1. surface step [RhO(Me-amd)]_ads → [RhO]_ads + [Me-amd]_ads on the Rh(111) facet, Me-amd: N,N'-dimethylacetamidinate: RPBE//rev-vdW-DF2 activation energy (E_a) relative to the adsorbed reactant state 0.33 eV
2. CH3CH* → CH2CH* + H* on Ru(0001): optB88-vdW//rev-vdW-DF2 (remark: the same calculation in rev-vdW-DF2 missed its lab check) activation energy (E_a) relative to the adsorbed reactant state 0.40 eV
3. elementary step CCCC* → CCC* + C* on the Ni termination of δ-Ni2Si(100) in the b < a < c cell setting: rev-vdW-DF2 (remark: this method missed its lab check) activation energy (E_a) relative to the adsorbed reactant state 1.95 eV
4. SiClI* → SiI* + Cl* on Si-terminated TiSi(210) (b < c < a): rev-vdW-DF2 (remark: this method missed its lab check) activation energy (E_a) relative to the adsorbed reactant state 0.20 eV
5. Al(CH3)Cl(ads) → AlCl(ads) + CH3(ads) on Al3Ta(110) with Al termination: r2SCAN+rVV10//rev-vdW-DF2 (remark: the same calculation in rev-vdW-DF2 missed its lab check; the saddle has no imaginary mode on a rigid slab; the top lies below the separated reactants or products) activation energy (E_a) relative to the adsorbed reactant state 0.80 eV
6. CH3CCH_ads → CH3CC_ads + H_ads on silicon-terminated TaSi2(10-12): rev-vdW-DF2 (remark: this method missed its lab check; the surface itself rearranges) activation energy (E_a) relative to the adsorbed reactant state 0.98 eV, E_TS relative to the gas-phase reactant -1.53 eV
7. NiSi(010) surface step CH2NH(ad) → CH2N(ad) + H(ad) (Ni/Si-terminated, cell edges b < a < c): r2SCAN+rVV10//rev-vdW-DF2 (remark: the same calculation in rev-vdW-DF2 missed its lab check) activation energy (E_a) relative to the adsorbed reactant state 1.88 eV, E_TS relative to the gas-phase reactant -0.99 eV
8. CH3C(O)CHC(O)CHO* → CH3C(O)CHC(O)CO* + H* on Cu(111): rev-vdW-DF2 (remark: this method missed its lab check) activation energy (E_a) relative to the adsorbed reactant state 0.88 eV
9. cyclo[CH(O)CHCHCHCHCH]* → cyclo[CCHCH(O)CHCHCH]* + H* on Ir(111): r2SCAN+rVV10//rev-vdW-DF2 (remark: the same calculation in rev-vdW-DF2 missed its lab check) activation energy (E_a) relative to the adsorbed reactant state 1.02 eV
10. CH2C* → CHC* + H* on Co(0001): RPBE//rev-vdW-DF2 activation energy (E_a) relative to the adsorbed reactant state 0.85 eV
11. the reaction C2H2* → CHC* + H* on Si-terminated PtSi(011) (axes b < a < c): RPBE//rev-vdW-DF2 activation energy (E_a) relative to the adsorbed reactant state 2.15 eV, E_TS relative to the gas-phase reactant 0.28 eV
12. CH3CH2CH2* → CH3CH2CH* + H* on Ni(111): optB88-vdW//rev-vdW-DF2 (remark: the same calculation in rev-vdW-DF2 missed its lab check) activation energy (E_a) relative to the adsorbed reactant state 0.44 eV
13. AlH(CH3)2F_ads → Al(CH3)2F_ads + H_ads on aluminum-terminated RuAl(100): rev-vdW-DF2 (remark: this method missed its lab check; only an estimate, as no saddle converged) activation energy (E_a) relative to the adsorbed reactant state 0.72 eV
14. reaction of adsorbed Ti(NH3)Cl3 to give adsorbed Ti(HCl)(NH2)Cl2 on a slab of TiN(100) terminated by N/Ti: r2SCAN+rVV10//rev-vdW-DF2 (remark: the same calculation in rev-vdW-DF2 missed its lab check; further bonds break past the saddle) activation energy (E_a) relative to the adsorbed reactant state 1.79 eV
15. SiCl3N(CH3)2(ads) → N(CH3)2(ads) + SiCl3(ads) on NiSi2(111) with Si termination: r2SCAN+rVV10//rev-vdW-DF2 (remark: the same calculation in rev-vdW-DF2 missed its lab check; only an estimate, as no saddle converged; further bonds break past the saddle) activation energy (E_a) relative to the adsorbed reactant state 0.73 eV, E_TS relative to the gas-phase reactant 0.09 eV
16. SiH3F* → SiH3* + F* on Mo(111): optB88-vdW//rev-vdW-DF2 (remark: the same calculation in rev-vdW-DF2 missed its lab check; it probably has a faster way to split; DFT didn't follow the whole path) activation energy (E_a) relative to the adsorbed reactant state 0.10 eV, E_TS relative to the gas-phase reactant -1.30 eV
17. CH3NCH2CHN(CH2)CH3(ads) → CH3N(CH2)CHCHNCH3(ads) + H(ads) on CoSi(100) with mixed Co/Si termination: optB88-vdW//rev-vdW-DF2 (remark: the same calculation in rev-vdW-DF2 missed its lab check) activation energy (E_a) relative to the adsorbed reactant state 1.12 eV
18. SiCl3F(a) → SiCl3(a) + F(a) on the Si-terminated (111) face of TiSi2, Strukturbericht C54: rev-vdW-DF2 (remark: this method missed its lab check; DFT didn't follow the whole path) activation energy (E_a) relative to the adsorbed reactant state 0.76 eV, E_TS relative to the gas-phase reactant 0.39 eV
19. (CH3)3CNH2* dissociation to CH3C(CH2)(CH3)NH2* and H* on the Mo/N termination of β-Mo2N(001): r2SCAN+rVV10//rev-vdW-DF2 (remark: the same calculation in rev-vdW-DF2 missed its lab check) activation energy (E_a) relative to the adsorbed reactant state 0.68 eV, E_TS relative to the gas-phase reactant -1.06 eV
20. H elimination from cyclo[CH(SiH2)CHCHCHCH]* to give cyclo[CH(SiH)CHCHCHCH]* + H* on the Si-terminated (112) face of tetragonal MoSi2: r2SCAN+rVV10//rev-vdW-DF2 (remark: the same calculation in rev-vdW-DF2 missed its lab check; the surface itself rearranges; the saddle has no imaginary mode on a rigid slab) activation energy (E_a) relative to the adsorbed reactant state 0.58 eV
21. the reaction MoOI* → MoI* + O* on Si-terminated Mo3Si(110): r2SCAN+rVV10//rev-vdW-DF2 (remark: the same calculation in rev-vdW-DF2 missed its lab check) activation energy (E_a) relative to the adsorbed reactant state 1.09 eV
22. surface reaction Al(CH3)2ClF* → Al(CH3)2F* + Cl* on the Al-terminated γ-TiAl(110) surface: optB88-vdW//rev-vdW-DF2 (remark: the same calculation in rev-vdW-DF2 missed its lab check) activation energy (E_a) relative to the adsorbed reactant state 0.51 eV
23. CH3N(CH)CCH2(ads) → CH3N(CH)CCH(ads) + H(ads) on CoAl(110) with mixed Al/Co termination: r2SCAN+rVV10//rev-vdW-DF2 (remark: the same calculation in rev-vdW-DF2 missed its lab check; the slab's lower magnetic state isn't used) activation energy (E_a) relative to the adsorbed reactant state 0.32 eV
24. loss of one H atom from adsorbed CH3NCH2 to the surface, forming CH2NCH2* and H*, on Si-terminated WSi2(112) in the tetragonal phase: optB88-vdW//rev-vdW-DF2 (remark: the same calculation in rev-vdW-DF2 missed its lab check; the surface itself rearranges) activation energy (E_a) relative to the adsorbed reactant state 0.76 eV
25. the reaction Co(acac)* → Co* + acac* on Si-terminated CoSi2(111), acac: acetylacetonate: r2SCAN+rVV10//rev-vdW-DF2 (remark: the same calculation in rev-vdW-DF2 missed its lab check; the barrier may be too low, as DFT didn't follow the whole path) activation energy (E_a) relative to the adsorbed reactant state 0.58 eV
26. reaction RhCp(CO)2* → Rh(cyclo[CCHCHCHCH])(CO)2* + H* on Al/Rh-terminated RhAl(110): r2SCAN+rVV10//rev-vdW-DF2 (remark: the same calculation in rev-vdW-DF2 missed its lab check) activation energy (E_a) relative to the adsorbed reactant state 0.72 eV, E_TS relative to the gas-phase reactant -2.26 eV
27. reaction NbH3(Cp)* → NbH2(Cp)* + H* on Si-terminated NbSi2(10-12): r2SCAN+rVV10//rev-vdW-DF2 (remark: the same calculation in rev-vdW-DF2 missed its lab check; the surface itself rearranges) activation energy (E_a) relative to the adsorbed reactant state 0.33 eV
28. CCC* dissociation into C2* and C* on the Al-terminated Al3Ti(110) surface: r2SCAN+rVV10//rev-vdW-DF2 (remark: the same calculation in rev-vdW-DF2 missed its lab check; the surface itself rearranges; the barrier may be too low, as DFT didn't follow the whole path) activation energy (E_a) relative to the adsorbed reactant state 2.62 eV
29. surface step CHCHCHCHC(ads) → CHCHCHC(ads) + CH(ads) on CsCl-structured RuSi(110) with mixed Ru/Si termination: optB88-vdW//rev-vdW-DF2 (remark: the same calculation in rev-vdW-DF2 missed its lab check; the surface itself rearranges) activation energy (E_a) relative to the adsorbed reactant state 1.41 eV
30. SiHI2* -> SiHI* + I* on IrSi(011) with Si termination, in the b < a < c setting: RPBE//rev-vdW-DF2 activation energy (E_a) relative to the adsorbed reactant state 0.10 eV
31. Al(Me-amd)(CH3)(ads) → Al(CH3)(ads) + Me-amd(ads) on Al3Sc(111) (Al/Sc-terminated), Me-amd: N,N'-dimethylacetamidinate: RPBE//rev-vdW-DF2 (remark: DFT didn't follow the whole path) activation energy (E_a) relative to the adsorbed reactant state 0.49 eV
32. the reaction Al(iPr-amd)(C2H5)* → Al(C2H5)* + iPr-amd* on Al-terminated θ-CuAl2(001), iPr-amd: N,N'-diisopropylacetamidinate: optB88-vdW//rev-vdW-DF2 (remark: the same calculation in rev-vdW-DF2 missed its lab check; DFT didn't follow the whole path) activation energy (E_a) relative to the adsorbed reactant state 1.12 eV